InNbF8 (space group Pbcn) by r²SCAN+rVV10 => density 4.30 g/cm³, energy above competing phases 8 meV/atom, cohesive energy 4.80 eV/atom
P2Se5 (space group P-1), no spin by r²SCAN => density 3.56 g/cm³, cohesive energy 2.80 eV/atom
LaFe2SbO6 (space group Cmc2_1) by r²SCAN+U => density 6.30 g/cm³, energy above competing phases 85 meV/atom
Ba3HfSe5 (space group P4/mbm) by r²SCAN => density 5.56 g/cm³, energy above competing phases 48 meV/atom, cohesive energy 4.89 eV/atom
YGa3Ge (space group P2_1/m), no spin by r²SCAN => density 6.08 g/cm³, cohesive energy 3.69 eV/atom, states at Fermi level 0.153 per eV per atom
Sc2B (space group P63/mmc) by r²SCAN => density 3.23 g/cm³, energy above competing phases 19 meV/atom, cohesive energy 5.18 eV/atom, states at Fermi level 0.53 per eV per atom
Lu3O4 (space group C2/m) by r²SCAN => density 10.03 g/cm³, energy above competing phases 68 meV/atom, cohesive energy 7.09 eV/atom
Tc3Sn (space group Pmmn) by r²SCAN => density 10.95 g/cm³, cohesive energy 5.37 eV/atom, states at Fermi level 0.757 per eV per atom
BaFe2TiO6 (space group Cm) by r²SCAN+U => density 5.25 g/cm³, energy above competing phases 77 meV/atom
Ti4Mn6AlGe (space group P-3m1) by r²SCAN => density 5.99 g/cm³, cohesive energy 4.05 eV/atom, states at Fermi level 0.848 per eV per atom
MgSi2Se5 (space group C2/c) by r²SCAN+rVV10 => density 3.85 g/cm³, energy above competing phases 45 meV/atom, cohesive energy 3.83 eV/atom
Sc5Pt2Bi (space group C2/c) by r²SCAN => density 7.97 g/cm³, energy above competing phases 38 meV/atom, cohesive energy 5.18 eV/atom, states at Fermi level 0.74 per eV per atom